3C-SiC (space group F-43m), W on Si's site, charge +2 | DFT (PBEsol) (remark: from a small supercell, whose images affect the defect strongly) | W self-force constant (same in all directions) 38.2 eV/Å²
wurtzite AlN (space group P63mc), W on Al's site, charge +3 | HSE06 hybrid DFT | on-site force constant of W along the softest direction 45.7 eV/Å² | middle eigenvalue of the on-site force-constant matrix of W 55.3 eV/Å² | largest eigenvalue of the on-site force-constant matrix of W 55.3 eV/Å²